Calculated properties

| Compound | Space group | Theory | Formation energy per atom [eV/atom] |
|---|---|---|---|
| Bi2AgSbO6 | Pbcn, No. 60 | r2SCAN+rVV10 | -1.3 |